Computed values

| formula | space group | theory | share of the lattice thermal conductivity that is tunnelling between modes in HSE06 at 300 K [%] | ratio of the best direction's lattice thermal conductivity to the worst's at 300 K by the Boltzmann equation in HSE06 | lattice thermal conductivity in its worst direction at 300 K by the Boltzmann equation in HSE06 [W/(m K)] | mean width of the phonons, as a share of their frequency, in HSE06 at 300 K [%] | mean lattice thermal conductivity at 300 K by the Boltzmann equation in HSE06 [W/(m K)] |
|---|---|---|---|---|---|---|---|
| BaCuScS3 | Cmcm | Boltzmann equation in the hybrid HSE06 | 6.09 | 1.89 | 2.16 | 2.4 | 2.90 |